[HSE06] GaPt₂TiSr (I-4m2) (remark: without LO-TO splitting): top zone-centre optical mode = 240 1/cm
[rVV10] W₃Se₂Te₄ (P-6m2), -2.4% uniaxial strain along [0001], other dimensions held (remark: without LO-TO splitting): top zone-centre optical mode = 274 1/cm